Calculated properties

crystal & space group & case & method & result \\
\hline
ilmenite-type ZnGeO3 & R-3 & - & HSE06 & atomic volume 9.9 Å^3/atom \\
C$_{18}$H$_{12}$N$_{4}$ & P$\bar{1}$ & at 1 GPa & rVV10 & theoretical minimum direct energy gap 1.325 eV \\